DFT results

Q: What does r2SCAN+rVV10 give for the reaction O-H* + Ta(NtBu)(NEt2)3 → O-Ta(NtBu)(NEt2)2* + HNEt2 (first ligand exchange) on a-HfO2 surface, OH coverage 6.7 nm⁻² (1.19 nm² cell) (remark: one patch of a glass that a learned potential made; other bonds change too)?
A: The ΔZPE of reaction (separated reactants → separated products) is 0.04 eV.

Task: estimate the r2SCAN+rVV10 result for the etch step (*O)3SiF + HF(g) + HF(g) → (*O)2SiF2 + *OH + HF(g) (HF breaking the Si-O back bond, with a second HF as the proton's relay) on OH-covered amorphous SiO2 (4.1 nm⁻²) (at a site where one Si atom starts bonded to F at 1.59, O at 1.60, O at 1.62, O at 1.63 Å, 1.45 nm² cell) (remark: one patch of a glass that a learned potential made; one site of one small amorphous model; the reference surface relaxed to a lower form; the surface is metastable, as it has a lower form).
Answer: zero-point energy correction to the activation barrier, relative to the adsorbed state -0.10 eV, zero-point energy correction to the transition-state energy, relative to the separated reactants 0.06 eV, ZPVE correction to the pre-reaction co-adsorption energy of both molecules 0.16 eV and ΔZPE of reaction (separated reactants → separated products) 0.10 eV